Simulation summary

Task: estimate the PBEsol ΔSCF on r2SCAN+rVV10 geometries result for a C atom (in C10H10O3Sc; bonded to H and 2 C; C-C 1.35 to 1.49 Å) of the adsorbed product of the step O-Sc(C5H5)2* + O3 → O-Sc(C5H5)(C5H5O3)* (earlier: ScCp3 binds at O-H and loses Cp as CpH) on α-cristobalite SiO2(101) with 4.9 single silanols per nm² (coverage 0.61 per nm²) (remark: its lab check passed, but had no case like this; the product may have lower forms).
Answer: C 1s BE (vs. E_vac of the adsorbate-free surface, one-point calibration to experiment) 289.17 eV

Task: estimate the r2SCAN ΔSCF on r2SCAN+rVV10 geometries result for a C atom (in CH3; bonded to 3 H, and to 3 W of the surface) of the adsorbed product of the step NMe2* → NMe* + CH3* (earlier: NMe2 is adsorbed alone) on bare W(110) (coverage 0.88 per nm²) (remark: its lab check passed, but had no case like this; the product may have lower forms).
Answer: C 1s core-level binding energy (CLBE, Fermi-level reference, aligned to one measured peak) 284.48 eV

Q: What does PBEsol ΔSCF on r2SCAN+rVV10 geometries give for a C atom (bonded to O and 2 C, and to O of the surface) of intact adsorbed hexafluoroacetylacetone (enol) on F/a-HfO₂ at 6.7 F atoms nm⁻² (adsorbate coverage of 0.84 per nm²) (remark: its lab check passed, but had no case like this; one small patch, and a learned potential made the glass; the surface is metastable, as it has a lower form; a bond of the surface opens)?
A: The C 1s BE (vs. E_vac of the adsorbate-free surface, one-point calibration to experiment) is 294.12 eV.

Q: What does HSE06 ΔSCF on r2SCAN+rVV10 geometries give for a C atom (in C4H10O2Sb; bonded to 3 H and C; one of 2 alike) of the adsorbed product of the step O-H* + Sb(OEt)3 → O-Sb(OEt)2* + EtOH on hydroxylated α-Al₂O₃(0001) surface with 15.3 bridging OH groups per nm² (adsorbate coverage of 0.73 per nm²) (remark: its lab check passed, but had no case like this; the product may have lower forms; less sure, as electrons probably drifted into a level that the hole pulls down)?
A: The C 1s BE (vs. E_vac of the adsorbate-free surface, one-point calibration to experiment) is 289.27 eV.